{"compound": "Sn2Zr6C5", "space_group": "P-3m1, trigonal", "method": "DFT (r2SCAN)", "ΔEf [eV atom⁻¹]": -0.88}
{"compound": "FeNi23Zn6O30", "space_group": "Cm, monoclinic", "method": "r²SCAN+U, without spin-orbit coupling, averaged at 300 K, over all directions", "remark": "or more", "⟨mh*⟩ [m0]": 50.00}
{"compound": "Mo8PbBa23O48", "space_group": "P1, triclinic", "method": "r²SCANh", "total magnetic moment per atom [μB per atom]": 0.00}
{"compound": "Au5Al6O12", "space_group": "Amm2", "system": "(100) surface", "method": "DFT (r2SCAN)", "remark": "may be polar", "γ_surf [J/m²]": 0.84}
{"compound": "Y9Hf10N20", "space_group": "P-3m1", "method": "DFT (r2SCAN)", "cell volume per atom [Å³ per atom]": 13.2}
{"compound": "AlMgGe", "space_group": "Pnma, orthorhombic", "system": "(112) face", "method": "DFT (r2SCAN)", "work function [eV]": 3.93}
{"compound": "TaHfSi", "space_group": "P-62m, hexagonal", "method": "DFT (r2SCAN)", "shear modulus of elasticity [GPa]": 82, "modulus of elasticity in tension [GPa]": 212}
{"compound": "ScCuS2", "space_group": "P3m1, trigonal", "method": "r²SCAN+rVV10", "ρ [g/cm3]": 4.00, "formation energy ΔEcp relative to the most competing phases [meV atom⁻¹]": -30, "energy of cohesion [eV atom⁻¹]": 5.13}